Computed values

r²SCAN+rVV10 gives Ni2RhTe6 (P-31m) a states at Fermi level with spin-orbit coupling of 0.39 per eV per atom.

r²SCAN+rVV10 gives Ba<sub>3</sub>Mg<sub>2</sub>Sb<sub>4</sub> (C2/m) a states at Fermi level with spin-orbit coupling of 0.10 per eV per atom.

r2SCAN gives MgAg2Au2Ga (Pmc21) a states at Fermi level with spin-orbit coupling of 0.27 per eV per atom.

r2SCAN gives Y<sub>6</sub>CoAu<sub>2</sub> (P2<sub>1</sub>/c) a states at Fermi level with spin-orbit coupling of 0.94 per eV per atom.

r2SCAN gives Ba<sub>6</sub>Pt<sub>3</sub>Bi (P2<sub>1</sub>/m) a states at Fermi level with spin-orbit coupling of 0.51 per eV per atom.

r2SCAN predicts that NiPt8Au2 (C2/m) has a states at Fermi level with spin-orbit coupling of 1.00 per eV per atom.

r2SCAN gives Rh<sub>4</sub>IrCu (C2/m) a states at Fermi level with spin-orbit coupling of 1.24 per eV per atom and a cohesive energy with spin-orbit coupling of 5.17 eV/atom.

r2SCAN predicts that ordered Hg<sub>1.75</sub>Cd<sub>0.25</sub>H<sub>3</sub> (P-1) has a states at Fermi level with spin-orbit coupling of 0.02 per eV per atom.